Calculated properties

Crystal & Symmetry & System & Theory & Volume [A^3/atom] \\
\hline
Ti2ZnN & P63/mmc & +2% biaxial strain in the (0001) plane & LDA & 13 \\
IrNiTa & P6$_3$/mmc & - & r²SCAN & 14 \\